Simulation summary

Calculations on the Ra2Pt2SiP(001) surface [P21, No. 4] with r2SCAN yield a surface energy of 0.79 J/m2. With PBE, we obtain for the PtBe2(331) surface [Fd-3m, No. 227] a surface energy of 1.72 J/m2. Calculations on the GeOF2(010) surface [Cmcm, No. 63] with r2SCAN+rVV10 yield a surface energy of 0.21 J/m2. Calculations on the (013) surface of MoPt2-type VPt2 [Immm] with PBE yield a surface energy of 2.03 J/m2.